{"compound": "SnGeSi6", "space_group": "P3m1", "system": "neutral Si vacancy (site 5 of 6), 32-atom cell, from the pure elements", "method": "PET-OMat-S (machine-learned potential)", "defect formation enthalpy ΔHf [eV]": 1.72}